Simulation summary

aluminium nitride, pair made of Ge incorporated on the Al sublattice and a vacancy on the Al sublattice, charge +1, spin 3/2, about Cs symmetry, nucleus: N with 3 Al at 1.88 to 1.89 Å, with the most spin, mean of 2 alike | HSE06 hybrid DFT | isotropic ¹⁴N hyperfine coupling a: 9.53 MHz | axial ¹⁴N hyperfine coupling b (A∥ = a + 2b): 12.4 MHz | quadrupole coupling eQVzz/h of ¹⁴N: 5.53 MHz | field-gradient asymmetry η: 0.04 | net spin on the atom (in its Voronoi cell): 0.829 electrons | net s spin on the atom (in its PAW sphere): 0.020 electrons